r2SCAN+rVV10 predicts that a Si atom (in ClH2Si; bonded to 2 H and Cl, and to Si of the surface) of reacted SiH2Cl2 (split into ClH2Si (on Si) and Cl (on Si)) on unpassivated silicon (100) in the p(2×2) tilted-dimer structure (surface coverage 0.85 nm⁻²) (remark: other products may be lower) has a Si–H bond length of 1.48 angstrom, a Si–Cl bond length of 2.08 angstrom, a d(Si–Si) to the surface of 2.33 angstrom and a Δz above the uppermost heavy atom of the adsorbate-free surface of 1.9 angstrom.

r2SCAN+rVV10 predicts that a Si atom (in SiH3; bonded to 3 H, and to O of the surface) of the adsorbed product of the step O-H* + Si2H6 → O-SiH3* + SiH4 on amorphous SiO2 with 4.1 OH groups/nm² (surface coverage 0.69 nm⁻²) (remark: one small patch, and a learned potential made the glass; the surface is metastable, as it has a lower form; the product may have lower forms) has a Si–H bond length of 1.48 angstrom, a bond length between adsorbate Si and surface O of 1.64 angstrom and a Δz above the uppermost heavy atom of the adsorbate-free surface of 0.4 angstrom.

r2SCAN+rVV10 gives a Si atom (in ClH2Si; bonded to 2 H and Cl, and to O of the surface) of reacted SiH2Cl2 (split into ClH2Si (on O and Zn) and Cl (on Ga)) on bare, unpassivated amorphous InGaZnO4 (surface coverage 0.86 nm⁻²) (remark: one small patch, and a learned potential made the glass; other products may be lower) a Si–H bond length of 1.47 angstrom, a Si–Cl bond length of 2.18 angstrom, a bond length between adsorbate Si and surface O of 1.59 angstrom and a Δz above the uppermost heavy atom of the adsorbate-free surface of 1.5 angstrom.

r2SCAN+rVV10 predicts that a Si atom (in SiH; bonded to H, and to 4 Mo of the surface) of reacted SiH4 (split into SiH (on Mo) and 3 × H (on Mo)) on pristine Mo(110) (surface coverage 0.89 nm⁻²) (remark: other products may be lower) has a Si–H bond length of 1.49 angstrom, a shortest adsorbate–surface Si–Mo distance of 2.41 angstrom, a maximum bond length r_max(Si–Mo_surf) of 2.96 angstrom and a Δz above the uppermost heavy atom of the adsorbate-free surface of 1.8 angstrom.

r2SCAN+rVV10 gives a Si atom (in C6H16NSi; bonded to 2 H and N, and to O of the surface) of reacted SiH3(NiPr2) (split into C6H16NSi (on Al and O) and H (on Al)) on Al2O3(0001) (α phase, clean surface) (surface coverage 0.73 nm⁻²) (remark: other products may be lower) a Si–H bond length of 1.46 angstrom, a Si–N bond length of 1.84 angstrom, a bond length between adsorbate Si and surface O of 1.68 angstrom and a Δz above the uppermost heavy atom of the adsorbate-free surface of 1.8 angstrom.

r2SCAN+rVV10 gives a surface Si atom (bonded to H, 2 Si and 4 Ti; 0.1 Å above the adsorbate-free surface's top heavy atom) beside reacted SiH2(NHtBu)2 (split into C8H21N2Si (on Si and Ti) and H (on Si)) on bare C54-TiSi2(001) (coverage 0.64 per nm²) (remark: the thin slab distorts; the surface is metastable, as it has a lower form; other products may be lower) a Si–H bond length of 1.52 angstrom, a length of the shortest silicon–silicon bond of 2.46 angstrom, an upper end of the Si–Si bond-length range of 2.60 angstrom, a shortest Si–Ti bond length of 2.65 angstrom and a longest Si-Ti bond distance of 2.93 angstrom.